Calculated properties

| Crystal | Symmetry | System | Functional | Result |
|---|---|---|---|---|
| RuAl2 | I4/mmm, #139 | +0.75% [001] uniaxial strain | N12 | mean atomic volume 14 Å³ per atom |
| In3Al2P2As3 | R3m, #160 | under biaxial strain of +1% in the (0001) plane, other dimensions fixed | HSE06 hybrid DFT | mean distance to the closest neighbouring atom 2.512 Å; d_min(In–first shell) 2.560 Å; maximum distance from In to its first-shell neighbors 2.641 Å |
| Hf2Zr4TiVN4 | Imm2, #44 | - | r2SCAN meta-GGA | formation energy per atom -1.3 eV per atom |
| BaIn2Ga2 | I4/mmm, #139 | - | r2SCAN meta-GGA | formation energy per atom -0.5 eV per atom |
| Cs2SrCdCl6 | Fm-3m, #225 | (110) plane strained biaxially by +0.8% | HSE06 hybrid DFT | mean atomic volume 33 Å³ per atom |
| Ge5HfN8 | R-3m, #166 | - | GLLB-SC | electron effective mass 0.18 mₑ |
| ordered Si0.5Ge0.5 | P63mc, #186 | (10-10) plane strained biaxially by +0.5% | r2SCAN meta-GGA | mean atomic volume 21 Å³ per atom |
| Ga5PAs2Sb2 | R3m, #160 | - | r2SCAN meta-GGA | mean atomic volume 25 Å³ per atom |